GGA-PBE gives GeO2 (#141) (remark: doubtful: it includes the strain energy of another functional's geometry) an E − E(Ima2) of -0.180 meV per atom. PBE+D3 gives quartz (SiO2) (#154) an E − E(Ima2) of -68.12 meV per atom. r²SCAN predicts that beta-NaFeO2-type ZnGeN2 has an E − E(Ima2) of -468.5 meV per atom. LDA gives In2Ca2O5 (#139) an E − E(Ima2) of 481.8 meV per atom.